DFT results

Ag₂ScBSe₄ (space group #82) by hybrid DFT (HSE06) -> ΔEf -0.64 eV per atom
AgAlSeTe (space group Cc) by hybrid DFT (HSE06) -> ΔEf -0.62 eV per atom
LaY2O4I (space group P4/mmm) by DFT (PBEsol) -> ΔEf -3.23 eV per atom
NaSeO₄ (space group #2) by hybrid DFT (HSE06) -> ΔEf -0.89 eV per atom
CaGa₂SiN₄ (space group #121) by SevenNet-0 (machine-learned potential) -> ΔEf -0.81 eV per atom
CuHg2GaSe4 (space group I-4) by SevenNet-l3i5 (machine-learned potential) -> ΔEf -0.35 eV per atom
Ir₂Ga₃ (space group #164) by DFT (r2SCAN) -> ΔEf -0.42 eV per atom
Tl₃SbS₃ (space group #8) by rMS-RPBEl (remark: doubtful: it includes the strain energy of another functional's geometry) -> ΔEf 0.06 eV per atom